[RPBE] threefold-coordinated Si atom with one dangling bond and three N neighbours, near the interface between Si3N4 and the polar faces of Al0.25Ga0.75N, 1.0 Å into the amorphous Si3N4 from interface 2, the N face, (000-1), of Al0.25Ga0.75N against Si3N4, total charge 0, reaction: Si-H + H′2 → Si-H′ + HH′ (remark: one path at one site in one model; not checked against measurements): IS energy vs. isolated neutral passivated site + H2(g) = 1.22 eV, transition-state energy relative to the isolated neutral passivated site and gas-phase H2 = 2.84 eV, final-state energy E_FS measured from the neutral passivated site and gas-phase H2 at infinite separation = 0.51 eV